First-principles data

Q: What does r2SCAN+rVV10 give for non-crystalline Te0.41Ge0.27Se0.22Sb0.1 (remark: a learned potential made the glass)?
A: The mass density is 5.215 g/cc, the E is 20.0 GPa, the mean coordination is 2.69, the avg. bond length is 2.634 angstrom and the ΔE_f is -0.0335 eV atom⁻¹.

Task: estimate the r2SCAN+rVV10 result for non-crystalline Hf0.61Nb0.34Si0.05O2.17 (remark: a learned potential made the glass).
Answer: mass density 7.060 g/cc, E 107 GPa, average cation CN 6.03, avg. bond length 2.045 angstrom and ΔE_f -3.35 eV atom⁻¹

Q: What does r2SCAN+rVV10 give for non-crystalline silicon magnesium oxynitride (Si0.95Mg0.05O0.876N0.716) (remark: a learned potential made the glass)?
A: The mass density is 2.707 g/cc, the E is 144 GPa, the average cation CN is 4.01, the avg. bond length is 1.706 angstrom and the ΔE_f is -2.00 eV atom⁻¹.

Task: estimate the a learned potential result for non-crystalline Se0.348Ge0.26Te0.222Si0.17.
Answer: mass density 4.225 g/cc, atom density 32.01 atoms/nm³ and mean coordination number ⟨r⟩ 2.876

Q: What does r2SCAN+rVV10 give for non-crystalline Hf0.53Nb0.33Ti0.14O2.17 (remark: a learned potential made the glass)?
A: The mass density is 6.896 g/cc, the E is 122 GPa, the average cation CN is 6.06, the avg. bond length is 2.041 angstrom and the ΔE_f is -3.36 eV atom⁻¹.

Task: estimate the r2SCAN+rVV10 result for non-crystalline Ta0.4Zr0.3Hf0.18Ti0.12O2.2 (remark: a learned potential made the glass).
Answer: mass density 7.138 g/cc, E 122 GPa, average cation CN 6.23, avg. bond length 2.055 angstrom and ΔE_f -3.37 eV atom⁻¹

Q: What does r2SCAN+rVV10 give for non-crystalline Hf0.85La0.15O1.93 (remark: a learned potential made the glass)?
A: The mass density is 8.938 g/cc, the E is 142 GPa, the average cation CN is 6.50, the avg. bond length is 2.173 angstrom and the ΔE_f is -3.75 eV atom⁻¹.

Task: estimate the r2SCAN+rVV10 result for non-crystalline Al0.36Hf0.34Zr0.3O1.82 (remark: a learned potential made the glass).
Answer: mass density 6.315 g/cc, E 152 GPa, average cation CN 5.75, avg. bond length 2.029 angstrom and ΔE_f -3.54 eV atom⁻¹